Computed values

FeCo$_{6}$In$_{3}$(10-2) (P2$_{1}$/m) was studied in RPBE (remark: on (10−2), C next to Co, O to Co, Fe and In), where its RPBE dissociative adsorption energy of CO$_{2}$ (adjacent fragments) equals -0.58 eV.
Within RPBE, BaPdSn$_{3}$(112) (I4mm) (remark: on the Pd side of (112), C next to Pd, O to Ba, Pd and Sn) is found to have a RPBE dissociative adsorption energy of CO$_{2}$ (adjacent fragments) of 0.65 eV.